Compound, System, Theory, Remark, Result
pair of neutral Cl and Sb atoms in vacuum, "vs. Ecm, classical scattering on the repulsive part of V(r), lowest state found", scalar-relativistic ωB97M-V, not checked against measurements, momentum-transport cross section for collisions at 100 eV 4.49 Å²; momentum-transport cross section for collisions at 300 eV 2.65 Å²; momentum-transport cross section for collisions at 1000 eV 1.37 Å²; momentum-transport cross section for collisions at 3000 eV 0.660 Å²
F on O's site in amorphous In-Ga oxide (In:Ga = 1:1), "charge +1, as a fluoride ion, with F bonded to Ga at 1.93 Å, Ga at 2.02 Å", DFT (r2SCAN), a learned potential made the glass, "highest defect-mode frequency in the harmonic, fixed-host approximation 418 1/cm; Bader charge on that F atom -0.80 e"
amorphous SiO2 surface bearing 4.1 OH groups per nm², "reaction O-[C3H9Si]* + MoOCl4 → O-MoCl4(O[C3H9Si])* at a full inhibitor layer of (dimethylamino)trimethylsilane (bound by SiMe3(NMe2) + H* → SiC3H9* + C2H7N; 2.8 per nm²), lateral cell area 1.45 nm², under 10 Pa of gas", transition-state theory on optB88-vdW//r2SCAN+rVV10, "not checked against measurements; one patch of a glass that a learned potential made; the product can fall back, so it assumes a further step that takes 1 s; the slab has a lower form; with estimated vibrations", "log10 of net reaction events per site per second at 250 °C, disregarding competing reactions -13.2; log10 of net reaction events per site per second at 400 °C, disregarding competing reactions -12.7; log10 of net reaction events per site per second at 550 °C, disregarding competing reactions -12.9"
interstitial H near the interface of pseudomorphic Ge on Si(001), "2.7 Å into the Si from interface 1, bonded to 1 Ge + 1 Si at charge +1, bonded to 1 Si at charge -1", hybrid DFT (HSE06), one site in one model; this method missed its lab check, "29Si isotropic hyperfine interaction at the main spin-bearing atom, charge state 0 -112.6 MHz"
gaseous CdF2, name: cadmium difluoride, ωB97M-V//ωB97X-D3(BJ), -, proportion of F 2p character in the vertically ionised molecular orbital 94 %; proportion of Cd 4d character in the vertically ionised molecular orbital 5 %; RMS radius of the orbital vacated by vertical ionization 2.0 Å
monoclinic zirconium(IV) oxide, "magnesium substitutional on zirconium, most stable configuration of each charge state", DD-r2SCAN, not checked against measurements, "lowest principal elastic dipole moment at charge -2 and EF = Ev (positive sign: defect expands the lattice) -2.9 eV; intermediate principal value of the force dipole tensor (elastic dipole, positive for dilation of the crystal) in the -2 charge state, EF at the valence band top -0.8 eV; most positive principal value of the elastic dipole tensor for charge state -2, Fermi level pinned at the VBM (positive for an expansive defect) 7.2 eV"
single Mo atom adsorbed on the pristine β-Si3N4(0001) surface, before reaction with the surface, r2SCAN+rVV10, "this method missed its lab check; the surface is metastable, as it has a lower form", energy released on adsorbing a free atom from vacuum (positive if exothermic) 5.11 eV
a-InGaZnO4 at a low density of 5.24 g/cm³, "O atom (bonded to 3 In; 3.49 Å from the defect) at an O vacancy holding two H (charge 0; as two H on metals; the missing O was bonded to 2 In and 1 Ga; nearest metals Ga at 1.8 Å, In at 2.3 Å, In at 2.4 Å, Ga at 3.2 Å and Ga at 3.4 Å)", LAK on r2SCAN geometries, such values missed their lab check; a learned potential made the glass, C_Q(¹⁷O) 5.18 MHz